Simulation summary

W3MoS3Se5 (P3m1), neutral V_S (site 3 of 3), 36-atom supercell, elemental reference states; r2SCAN (remark: doubtful: it includes the strain energy of another functional's geometry); E_form: 3.56 eV
V2Ir9Ni (P4/mmm), neutral v_Ni, 48-atom supercell, elemental reference states; PBEsol; E_form: 1.98 eV
In2SSeTe, neutral Se_Te in a sheet, 35-atom supercell, elemental reference states; r2SCAN; E_form: -0.70 eV
In3Ga4Sb7 (P1), neutral Sb_i, 28-atom supercell, elemental reference states; PET-OMat-S+D3(BJ) (machine-learned potential); E_form: 2.30 eV